We ran AM05 on ruthenium cobalt nickel silicide (RuCoNi2Si8) (Cm) and found that its density of states within about 0.4 eV of the Fermi level is 0.287 states/eV per atom.
We ran DFT-PBE on zirconium aluminum carbide (Zr2Al3C4) (P63/mmc) (ε_[11-20] = -1%, uniaxial) and found that its density of states within about 0.4 eV of the Fermi level is 0.111 states/eV per atom, its energy relative to the unstrained cell is 1.419 meV/atom and its uniaxial stress, positive in tension is -3.636 GPa.
We ran DFT-PBEsol on hafnium cobalt nickel silicide (HfCoNiSi2) (F222) (F222 ordering) and found that its density of states within about 0.4 eV of the Fermi level is 0.645 states/eV per atom.
When intermetallic Ca3Cd8 (Im-3m) is calculated with DFT-r2SCAN (remark: doubtful), the density of states within about 0.4 eV of the Fermi level is 0.416 states/eV per atom.
When ScNi6C2Te2 (Pm) (+2.4% biaxial strain in the (100) plane) is calculated with DFT-PBEsol, the density of states within about 0.4 eV of the Fermi level is 0.571 states/eV per atom, the energy relative to the unstrained cell is 6.042 meV/atom and the mean in-plane stress, positive in tension is 2.708 GPa.
We ran DFT-PBE on HfV5CN5 (P3m1) (-3.6% biaxial strain in (0001), no Poisson relaxation) and found that its density of states within about 0.4 eV of the Fermi level is 0.548 states/eV per atom, its energy relative to the unstrained cell is 52.66 meV/atom and its mean in-plane stress, positive in tension is -26.39 GPa.
We ran DFT-PBEsol on CrMnPGe (Cm) (ε_[100] = -3%, uniaxial) (remark: doubtful) and found that its density of states within about 0.4 eV of the Fermi level is 0.743 states/eV per atom, its largest spin moment on one atom is 1.453 μB, its energy relative to the unstrained cell is 6.932 meV/atom and its uniaxial stress, positive in tension is -6.047 GPa.
When Pt8Ge3Si5 (Pm) (+1% biaxial strain in (001), no Poisson relaxation) is calculated with rSCAN, the density of states within about 0.4 eV of the Fermi level is 0.257 states/eV per atom.
When Pt4GeSi (Pmn21) is calculated with DFT-PBEsol, the density of states within about 0.4 eV of the Fermi level is 0.208 states/eV per atom.
We ran DFT-PBEsol on SrSiAs (R3) and found that its density of states within about 0.4 eV of the Fermi level is 0.413 states/eV per atom.
When NbW2MoTe8 (P-6m2) is calculated with r2SCAN+rVV10, the density of states within about 0.4 eV of the Fermi level is 0.256 states/eV per atom.
We ran SCAN on B2 HgMn and found that its density of states within about 0.4 eV of the Fermi level is 0.425 states/eV per atom and its largest spin moment on one atom is 3.979 μB. Experiment gives it an ordered moment of 3.7 μB (powder, for Mn, neutron diffraction).